Simulation summary

| Compound | Space group | Functional | Remark | Result |
|---|---|---|---|---|
| Zr4N2O5 | No. 108 | HISS | - | volume per atom 11.8 A^3/atom |
| CsHBr2 | No. 140 | DFT-LDA | without LO-TO splitting | highest phonon wavenumber at q = 0 (without LO–TO splitting) 1085 cm⁻¹ |